[HSEsol] Sc3BiC (R-3m, no. 166): calculated band gap = 0.00 eV